{"compound": "aluminum nitride", "system": "Be–Mg complex (Be_Al–Mg_Al), charge -1, spin 1/2, about Cs symmetry, nucleus: Be with 4 N at 1.79 to 1.85 Å, part of the defect, 1.83 Å from the atom with the most spin", "method": "DFT-HSE06", "⁹Be hyperfine eigenvalue with the smallest magnitude [MHz]": 2.76, "principal hyperfine value of Be-9, middle in magnitude [MHz]": 4.98, "largest-magnitude principal ⁹Be hyperfine value [MHz]": 5.91}